First-principles data

| compound | system | method | remark | result |
|---|---|---|---|---|
| Mo adatom at a close-packed step on Mo(110) with Ta at alternate step-edge sites | - | r2SCAN+rVV10 | the slab's magnetism may be an artefact; the added element's arrangement is assumed | energy at the lower step edge relative to the terrace -0.752 eV |
| amorphous InGaZnO4 | O atom (bonded to 1 In and 3 Ga; 3.15 Å from the defect) at an O vacancy holding one H (charge +1; as H on metal; the missing O was bonded to 2 In, 1 Ga and 1 Zn; nearest metals In at 2.0 Å, Zn at 2.1 Å, Ga at 2.2 Å, In at 2.8 Å and Zn at 3.2 Å) | r2SCAN meta-GGA | not checked against measurements; a learned potential made the glass; without the cell's charged background, about 0.2 eV higher per unit of positive charge; with the core hole its sign may differ | O 1s XPS binding energy shift (initial-state approximation) referenced to the mean of all O sites in the defect-free film 0.47 eV; initial-state O 1s core-level binding energy shift relative to the same atom in the defect-free structure 0.13 eV |
| RuOF$_4$ adsorbed on the Ru(0001) surface | - | r2SCAN+rVV10//rev-vdW-DF2 | the same calculation in rev-vdW-DF2 missed its lab check | E$_{ad}$ (negative = bound) -5.40 eV; formation energy w.r.t. Ru(s) + HF(g) + H$_2$O(g) + H$_2$(g) -0.53 eV |
| gas-phase dissociation CuF(dmap) → Cu(dmap) + F | dmap: 1-dimethylamino-2-propoxo | r2SCAN-D4//ωB97X-D3(BJ) | not checked against measurements | BDE at 0 K 4.88 eV |
| OH-terminated amorphous SiO$_2$ (4.1 OH nm⁻²) | tetrakis(ethylmethylamido)hafnium adsorbed on a full inhibitor layer of (dimethylamino)trimethylsilane (bound by SiMe3(NMe2) + H* → SiC3H9* + C2H7N; 2.8 per nm²), less one molecule per cell,, 1.45 nm² cell | ωB97M-V//r2SCAN+rVV10 | not checked against measurements; one patch of a glass that a learned potential made; the slab has a lower form | adsorption energy of the intact molecule, negative when bound -0.94 eV |
| gas-phase dissociation c-C4HF7 → C4HF6 (SMILES F[C]1C(F)C(F)(F)C1(F)F) + F | parent molecule: heptafluorocyclobutane | PBE0-D3(BJ)//ωB97X-D3(BJ) | not checked against measurements | BDE at 0 K 4.73 eV |
| clean Cu(111) | reaction C8H17S* → C8H17* + S* at a full inhibitor layer of 1-octanethiol (bound by OctSH → C8H17S* + ½ H2; 6.1 per nm²), 1.48 nm² cell | transition-state theory on rev-vdW-DF2//r2SCAN+rVV10 | r2SCAN+rVV10 missed its lab check on layers' densities and losses | E$_a$(forward, 250 °C) in the Arrhenius rate law 1.40 eV; log10 of the forward rate constant in s⁻¹ at 250 °C -0.5; base-10 logarithm of the per-site forward rate in s⁻¹ at 250 °C, assuming no reverse reaction -0.5 |
| HF adsorbate on chlorinated P2_1/c HfO$_2$(-111), 2.3 terminal and 6.9 bridging Cl nm⁻² | coverage 0.76 per nm², intact | rev-vdW-DF2//r2SCAN+rVV10 | not checked against measurements; at best metastable, as a reacted form is lower in r2SCAN+rVV10 | energy of adsorption, negative when adsorption is favorable -0.32 eV |